HSE06 run on InSiS3 (space group No. 12), P_S, site 4i at 0.31 0 0.11 finished: charge-state transition level (+3/+1) referenced to the VBM = 0.18 eV, charge-state transition level (+3/+1) under the CBM = 2.11 eV, charge-state transition level (+1/-1) referenced to the VBM = 0.99 eV, charge-state transition level (+1/-1) under the CBM = 1.30 eV
HSE06 run on magnesium orthogermanate (space group No. 74), Al_Mg, site 4c at 0.25 0.25 0.25 (remark: further charges may be stable) finished: charge-state transition level (+1/0) referenced to the VBM = 4.87 eV, charge-state transition level (+1/0) under the CBM = 0.06 eV